According to DFT-r2SCAN, Ag3B2 (space group P-3, trigonal) has an average volume per atom of 14.0 Å^3/atom. At the DFT-r2SCAN level, YGaO2 (space group P3m1) shows an average volume per atom of 14.3 Å^3/atom. At the r²SCAN+rVV10 level, ZnMn3Te4 (space group P-3m1, trigonal) shows an average volume per atom of 29.5 Å^3/atom. According to DFT-r2SCAN, Fe2Ni2Ir (space group C2/m, monoclinic) has an average volume per atom of 12.1 Å^3/atom. According to DFT-PBEsol, Y2CdTi2S7 (space group C2/m, monoclinic) has an average volume per atom of 19.1 Å^3/atom. According to r²SCAN+rVV10, Zr2Te3F2 (space group P21/c, monoclinic) has an average volume per atom of 25.3 Å^3/atom. According to DFT-r2SCAN, Pt2In3Al2 (space group Immm) has an average volume per atom of 20.7 Å^3/atom. According to r²SCAN+U, CsFeO2 (space group Cc, monoclinic) has an average volume per atom of 18.5 Å^3/atom. According to DFT-r2SCAN, NbRuIn2Sn3 (space group Fmm2) has an average volume per atom of 22.4 Å^3/atom. At the DFT-r2SCAN level, CaTa2S6 (space group P-3) (no spin) shows an average volume per atom of 23.3 Å^3/atom. At the DFT-r2SCAN level, Fe2PdAg (space group I4/mmm, tetragonal) shows an average volume per atom of 14.2 Å^3/atom. At the DFT-r2SCAN level, BaCdOS (space group I-4m2, tetragonal) shows an average volume per atom of 22.0 Å^3/atom. According to r²SCAN+rVV10, VNi3P3 (space group P21/m) has an average volume per atom of 12.4 Å^3/atom. According to DFT-r2SCAN, Sr3MgGeP4 (space group Pnma, orthorhombic) has an average volume per atom of 25.2 Å^3/atom. At the r²SCAN+rVV10 level, FeSnAs (space group P-3m1, trigonal) shows an average volume per atom of 19.7 Å^3/atom. At the DFT-r2SCAN level, AlSi6 (space group Imma, orthorhombic) shows an average volume per atom of 20.1 Å^3/atom.